DFT results

Within r2SCAN+rVV10, the perovskite compound NaTaO3 (pseudomorphic (111) layer, equibiaxial strain +2%, crystal symmetry P21/c) (remark: not checked against measurements) is found to have an energy of the strained cell relative to the stress-free cell of 35.4 meV per formula unit and a ½(σ11 + σ22) in the film plane (positive when tensile) of 5.2 GPa.